First-principles data

Calculations on a neutral Ni-on-Mn antisite defect in ZnNi2Mn [Fm-3m] (32-atom supercell, elemental reference states) with PET-OMat-S (machine-learned potential) yield a defect formation enthalpy ΔH_f of 0.45 eV. With PBEsol, we obtain for an I-for-Te substitution in ZnCu2SiS2Te2 [Fmm2] (site fraction 1/8) a ΔE_sub of 0.72 eV. With GAM, we obtain for a (110)-oriented GaNi2V surface [P4/mmm] (slab thickness = 3.7 Å) (remark: doubtful: it includes the strain energy of another functional's geometry) a surface energy γ of 2.16 J m-2. With HSE06, we obtain for the (010) surface of In2Ga2P3As [Cm] (6.0 Å film) an ionization potential of 5.90 eV.